First-principles data

r2SCAN predicts that Zr2Ti3Si4 (space group P21/c) has a lightness (L*) of 75, a CIE a* of 0.00, a b* coordinate in CIELAB colour space of 4 and a C* value in CIELAB color space of 4. r2SCAN predicts that IrMg2Zn6 (space group P42/mnm, no. 136) has a lightness (L*) of 85, a CIE a* of 2, a b* coordinate in CIELAB colour space of 7 and a C* value in CIELAB color space of 7.